Calculated properties

compound; theory; result
P21/c XeF3(010) on P63mc CdS(10-10); r2SCAN+rVV10 with HSE06 band edges; "VBO (XeF3 relative to CdS) -2.68 eV; CBO (XeF3 relative to CdS) -0.64 eV"
Ti3Au on GaN(10-10); r2SCAN; interfacial energy 0.07 J/m²